DFT results

Crystal & Symmetry & Theory & Result \\
\hline
SrAl2Te4 & I422 & r2SCAN+rVV10 & aluminum 3p occupation number per atom 1.8; tellurium 5s occupation number per atom 1.7; tellurium 5s band centre (filled states only, valence band top at zero) -10.42 eV; tellurium 5p occupation number per atom 4.6; tellurium 5p band centre (filled states only, valence band top at zero) -1.88 eV \\
NbCaLi$_{2}$F$_{8}$ & I$\bar{4}$, no. 82 & r²SCAN & niobium 4d occupation number per atom 2.5; niobium 4d band centre (filled states only, valence band top at zero) -5.37 eV; fluorine 2p occupation number per atom 5.7; fluorine 2p band centre (filled states only, valence band top at zero) -6.12 eV \\
Al$_{2}$AgCa$_{5}$ & I4/mcm, no. 140 & r²SCAN & silver 4d occupation number per atom 9.9; silver 4d band centre (filled states only, Fermi level at zero) -4.74 eV; aluminum 3p occupation number per atom 3.3; aluminum 3p band centre (filled states only, Fermi level at zero) -1.30 eV \\
C$_{9}$H$_{8}$BrNO$_{2}$ & P$\bar{1}$, no. 2 & r2SCAN+rVV10 & nitrogen 2p occupation number per atom 1.9; nitrogen 2p band centre (filled states only, valence band top at zero) -7.84 eV; bromine 4p occupation number per atom 5.0; bromine 4p band centre (filled states only, valence band top at zero) -2.22 eV \\
In$_{2}$LaTlCl$_{6}$ & R3, no. 146 & r2SCAN+rVV10 & indium 5s occupation number per atom 1.9; indium 5s band centre (filled states only, valence band top at zero) -1.96 eV; indium 5p occupation number per atom 0.8; chlorine 3p occupation number per atom 5.4; chlorine 3p band centre (filled states only, valence band top at zero) -2.59 eV \\
Cu$_{3}$MnCa$_{2}$As$_{4}$ & P$\bar{4}$m2, no. 115 & r²SCAN & arsenic 4p occupation number per atom 4.3; arsenic 4p band centre (filled states only, Fermi level at zero) -3.80 eV \\
Al$_{3}$RuMg$_{2}$ & P6$_{3}$/mmc, no. 194 & r²SCAN & ruthenium 4d occupation number per atom 7.9; ruthenium 4d band centre (filled states only, Fermi level at zero) -2.18 eV; aluminum 3p occupation number per atom 2.6; aluminum 3p band centre (filled states only, Fermi level at zero) -3.62 eV \\
ZrTi2Ru & P4/mmm & r²SCAN & zirconium 4d occupation number per atom 3.4; zirconium 4d band centre (filled states only, Fermi level at zero) -1.28 eV; titanium 3d occupation number per atom 2.8; titanium 3d band centre (filled states only, Fermi level at zero) -1.74 eV; ruthenium 4d occupation number per atom 7.4; ruthenium 4d band centre (filled states only, Fermi level at zero) -2.86 eV \\
SnPdY & P$\bar{6}$2m, no. 189 & r²SCAN & tin 5p occupation number per atom 3.0; tin 5p band centre (filled states only, Fermi level at zero) -2.51 eV \\
AuK$_{8}$I$_{4}$Br$_{3}$ & R$\bar{3}$m, no. 166 & r2SCAN+rVV10 & bromine 4p occupation number per atom 5.8; bromine 4p band centre (filled states only, valence band top at zero) -1.44 eV \\
Pt$_{4}$Sr$_{2}$GeSb$_{3}$ & P$\bar{4}$m2, no. 115 & r²SCAN & antimony 5s occupation number per atom 1.7; antimony 5s band centre (filled states only, Fermi level at zero) -10.17 eV; antimony 5p occupation number per atom 3.6; antimony 5p band centre (filled states only, Fermi level at zero) -3.96 eV \\
Tl$_{2}$SHCl & P2$_{1}$/m, no. 11 & r2SCAN+rVV10 & thallium 6s occupation number per atom 1.9; thallium 6s band centre (filled states only, valence band top at zero) -4.09 eV; thallium 6p occupation number per atom 0.9; hydrogen 1s occupation number per atom 0.5; hydrogen 1s band centre (filled states only, valence band top at zero) -5.06 eV; sulfur 3p occupation number per atom 4.6 \\
TaAgSrS$_{4}$ & P2$_{1}$/m, no. 11 & r2SCAN+rVV10 & silver 4d occupation number per atom 9.9; silver 4d band centre (filled states only, valence band top at zero) -2.90 eV; tantalum 5d occupation number per atom 3.7; sulfur 3p occupation number per atom 4.8; sulfur 3p band centre (filled states only, valence band top at zero) -2.32 eV \\
TaSeBr & C2/m & r2SCAN+rVV10 & tantalum 5d occupation number per atom 3.9; tantalum 5d band centre (filled states only, Fermi level at zero) -2.93 eV; selenium 4p occupation number per atom 4.3; selenium 4p band centre (filled states only, Fermi level at zero) -3.33 eV; bromine 4p occupation number per atom 5.2; bromine 4p band centre (filled states only, Fermi level at zero) -4.88 eV \\
NASICON-type Zr$_{2}$Na$_{4}$Ge$_{3}$O$_{12}$ & - & r²SCAN & oxygen 2p occupation number per atom 5.1; oxygen 2p band centre (filled states only, valence band top at zero) -1.84 eV \\
K$_{2}$Mn$_{2}$P$_{2}$O$_{7}$F$_{2}$ & Pbcn, no. 60 & r2SCAN+U & oxygen 2p occupation number per atom 5.1; oxygen 2p band centre (filled states only, valence band top at zero) -4.26 eV; fluorine 2p occupation number per atom 5.7; fluorine 2p band centre (filled states only, valence band top at zero) -4.47 eV \\